Within HSE06 + SOC, electron transport in CsLaS2 (R-3m) is found to have a thermopower at 300 K for a doping level of 1e+18 cm⁻³ of -527 μV/K, a thermopower at 300 K for a doping level of 1e+19 cm⁻³ of -330 μV/K, a thermopower at 300 K for a doping level of 1e+20 cm⁻³ of -148 μV/K and a thermopower at 300 K for a doping level of 1e+21 cm⁻³ of -39 μV/K.

Electrons in Pb(OH)Cl (C2/m) was studied in HSE06 + SOC, where its thermopower at 300 K for a doping level of 1e+18 cm⁻³ equals -473 μV/K, its thermopower at 300 K for a doping level of 1e+19 cm⁻³ equals -278 μV/K, its thermopower at 300 K for a doping level of 1e+20 cm⁻³ equals -108 μV/K and its thermopower at 300 K for a doping level of 1e+21 cm⁻³ equals -18 μV/K.

Hole transport in Ba2ZnSbN (P2_1/m) was studied in r2SCAN + SOC (remark: The undoped crystal's own electrons and holes change the coefficient by 10 μV/K or more up to 10¹⁸ per cm³ at 600 K and up to 10¹⁹ at 900 K, and the second set's often at heavier doping and lower temperature too. Those values hang on the gap, and on giving electrons and holes the same relaxation time. r2SCAN usually makes a gap too narrow. HSE06 gives these bands a gap of 0.96 eV), where its thermopower at 300 K for a doping level of 1e+18 cm⁻³ equals 466 μV/K, its thermopower at 300 K for a doping level of 1e+19 cm⁻³ equals 273 μV/K, its thermopower at 300 K for a doping level of 1e+20 cm⁻³ equals 105 μV/K and its thermopower at 300 K for a doping level of 1e+21 cm⁻³ equals 11 μV/K.

Within r2SCAN + SOC, electron transport in InAlSeS2 (Cmc2_1) is found to have a thermopower at 300 K for a doping level of 1e+18 cm⁻³ of -342 μV/K, a thermopower at 300 K for a doping level of 1e+19 cm⁻³ of -160 μV/K, a thermopower at 300 K for a doping level of 1e+20 cm⁻³ of -67 μV/K and a thermopower at 300 K for a doping level of 1e+21 cm⁻³ of -43 μV/K.

Electrons in Ba3Ga3TaSi2O14 (P321) was studied in HSE06 + SOC, where its thermopower at 300 K for a doping level of 1e+18 cm⁻³ equals -444 μV/K, its thermopower at 300 K for a doping level of 1e+19 cm⁻³ equals -252 μV/K, its thermopower at 300 K for a doping level of 1e+20 cm⁻³ equals -96 μV/K and its thermopower at 300 K for a doping level of 1e+21 cm⁻³ equals -34 μV/K.

Holes in MgHg2S3 (Cmc21) was studied in r2SCAN + SOC (remark: The undoped crystal's own electrons and holes change the coefficient by 10 μV/K or more up to 10¹⁸ per cm³ at 900 K, and the second set's often at heavier doping and lower temperature too. Those values hang on the gap, and on giving electrons and holes the same relaxation time. r2SCAN usually makes a gap too narrow. HSE06 gives these bands a gap of 1.74 eV), where its thermopower at 300 K for a doping level of 1e+18 cm⁻³ equals 566 μV/K, its thermopower at 300 K for a doping level of 1e+19 cm⁻³ equals 371 μV/K, its thermopower at 300 K for a doping level of 1e+20 cm⁻³ equals 195 μV/K and its thermopower at 300 K for a doping level of 1e+21 cm⁻³ equals 73 μV/K.

Electron transport in CsSn2Cl5 (I4/mcm) was studied in r2SCAN + SOC, where its thermopower at 300 K for a doping level of 1e+18 cm⁻³ equals -510 μV/K, its thermopower at 300 K for a doping level of 1e+19 cm⁻³ equals -312 μV/K, its thermopower at 300 K for a doping level of 1e+20 cm⁻³ equals -123 μV/K and its thermopower at 300 K for a doping level of 1e+21 cm⁻³ equals -81 μV/K.

Within r2SCAN + SOC, electrons in BaCuAs (P63/mmc) (remark: The undoped crystal's own electrons and holes change the coefficient by 10 μV/K or more up to 10²⁰ per cm³ at 300 K, up to 10²⁰ at 600 K and up to 10²¹ at 900 K, and the second set's often at heavier doping and lower temperature too. Those values, of which some even have their sign reversed, hang on the overlap, and on giving electrons and holes the same relaxation time. r2SCAN can close a real gap. HSE06 gives these bands a gap of 0.10 eV) is found to have a thermopower at 300 K for a doping level of 1e+18 cm⁻³ of -2 μV/K, a thermopower at 300 K for a doping level of 1e+19 cm⁻³ of -4 μV/K, a thermopower at 300 K for a doping level of 1e+20 cm⁻³ of -18 μV/K and a thermopower at 300 K for a doping level of 1e+21 cm⁻³ of -30 μV/K.

Hole transport in AlSbO4 (Cmmm) was studied in HSE06 + SOC, where its thermopower at 300 K for a doping level of 1e+18 cm⁻³ equals 528 μV/K, its thermopower at 300 K for a doping level of 1e+19 cm⁻³ equals 332 μV/K, its thermopower at 300 K for a doping level of 1e+20 cm⁻³ equals 152 μV/K and its thermopower at 300 K for a doping level of 1e+21 cm⁻³ equals 43 μV/K.

Hole transport in cubic SrZrO3 (Pm-3m) was studied in HSE06 + SOC, where its thermopower at 300 K for a doping level of 1e+18 cm⁻³ equals 723 μV/K, its thermopower at 300 K for a doping level of 1e+19 cm⁻³ equals 525 μV/K, its thermopower at 300 K for a doping level of 1e+20 cm⁻³ equals 329 μV/K and its thermopower at 300 K for a doping level of 1e+21 cm⁻³ equals 148 μV/K.

Within r2SCAN + SOC, hole transport in CaY2Te4 (P2/m) (remark: The undoped crystal's own electrons and holes change the coefficient by 10 μV/K or more up to 10¹⁹ per cm³ at 900 K, and the second set's often at heavier doping and lower temperature too. Those values hang on the gap, and on giving electrons and holes the same relaxation time. r2SCAN usually makes a gap too narrow. HSE06 gives these bands a gap of 0.90 eV) is found to have a thermopower at 300 K for a doping level of 1e+18 cm⁻³ of 379 μV/K, a thermopower at 300 K for a doping level of 1e+19 cm⁻³ of 198 μV/K, a thermopower at 300 K for a doping level of 1e+20 cm⁻³ of 90 μV/K and a thermopower at 300 K for a doping level of 1e+21 cm⁻³ of 25 μV/K.

Hole transport in LaYCu2O2Te2 (P4mm) was studied in HSE06 + SOC, where its thermopower at 300 K for a doping level of 1e+18 cm⁻³ equals 416 μV/K, its thermopower at 300 K for a doping level of 1e+19 cm⁻³ equals 228 μV/K, its thermopower at 300 K for a doping level of 1e+20 cm⁻³ equals 99 μV/K and its thermopower at 300 K for a doping level of 1e+21 cm⁻³ equals 42 μV/K.

Within HSE06 + SOC, electron transport in HgGaSbTe (R3m) is found to have a thermopower at 300 K for a doping level of 1e+18 cm⁻³ of -93 μV/K and a thermopower at 300 K for a doping level of 1e+19 cm⁻³ of -36 μV/K.

Within HSE06 + SOC, hole transport in alpha-Li3AlH6 is found to have a thermopower at 300 K for a doping level of 1e+18 cm⁻³ of 661 μV/K, a thermopower at 300 K for a doping level of 1e+19 cm⁻³ of 463 μV/K, a thermopower at 300 K for a doping level of 1e+20 cm⁻³ of 267 μV/K and a thermopower at 300 K for a doping level of 1e+21 cm⁻³ of 95 μV/K.

Within r2SCAN + SOC, electrons in Ba2InAlO5 (P63/mmc) is found to have a thermopower at 300 K for a doping level of 1e+18 cm⁻³ of -396 μV/K, a thermopower at 300 K for a doping level of 1e+19 cm⁻³ of -208 μV/K and a thermopower at 300 K for a doping level of 1e+20 cm⁻³ of -68 μV/K.

Electron transport in BiMgO(AsO4) (P-1) was studied in HSE06 + SOC, where its thermopower at 300 K for a doping level of 1e+18 cm⁻³ equals -620 μV/K, its thermopower at 300 K for a doping level of 1e+19 cm⁻³ equals -423 μV/K, its thermopower at 300 K for a doping level of 1e+20 cm⁻³ equals -234 μV/K and its thermopower at 300 K for a doping level of 1e+21 cm⁻³ equals -85 μV/K.